amorphous InGaZnO4 with 6.9 OH per nm², band of the symmetric C-H stretch of CH3 bonded to Al (one mode per cell) at the reacting site after the step O-H* + O-AlMe2* → (O)2AlMe* + CH4 (earlier: AlMe3 monomer binds at O-H and loses Me as CH4), 1.2 nm² cell; DFT-PBEsol (remark: such values missed their lab check in r2SCAN+rVV10; one small patch, and a learned potential made the glass; another conformer than in r2SCAN+rVV10; the product may have lower forms); harmonic wavenumber 2943 cm-1
low-cristobalite SiO2(101) (single-silanol coverage: 4.9 nm⁻²), band of the Si-O stretch of O bonded to Mg and Si (one mode per cell) at the reacting site after the step O-SiMe3* + MgCp2 → O-Mg(C5H5)* + Si(C5H5)Me3 (earlier: SiMe3(NMe2) binds at O-H and loses NMe2 as HNMe2), cell area 1.6 nm²; rev-vdW-DF2 (remark: such values missed their lab check in r2SCAN+rVV10; the product may have lower forms); harmonic wavenumber 1006 cm-1
otherwise clean Si(111)-2×2 with adatoms, band of the Ge-H stretch of GeH bonded to three Si (one mode per cell) at the reacting site before the step Cl* + H* → HCl(g) (at an adatom and the nearest rest atom (Si-Cl and Ge-H)), cell area 1.5 nm²; DFT-PBEsol; harmonic wavenumber 2015 cm-1
hydroxylated monoclinic HfO2(-111) with terminal and bridging OH densities of 2.3 and 2.3 nm⁻² respectively, band of the Mo-O stretch of O bonded to Mo (one mode per cell) at the reacting site before the step O-MoF5* + H2O → O-MoF4(OH)* + HF (earlier: MoF6 binds at O-H and loses F as HF), cell area 1.3 nm²; rev-vdW-DF2 (remark: such values missed their lab check in r2SCAN+rVV10; other bonds also changed, which the equation doesn't show); harmonic wavenumber 996 cm-1
(0001)-oriented β-Si3N4 with 6.0 OH and 6.0 NH surface species per nm², band of the O-H stretch of hydrogen-bonded OH bonded to Si (the higher in wavenumber of 2 such; 2 modes per cell) at the reacting site after the step O-H* + Hf(NMe2)4 → O-Hf(NMe2)3* + HNMe2, cell area 1.5 nm²; r²SCAN+rVV10 (remark: such values missed their lab check in r2SCAN+rVV10; the product may have lower forms); harmonic wavenumber (intensity-weighted mean) 3522 cm-1; harmonic wavenumber with D in place of H 2563 cm-1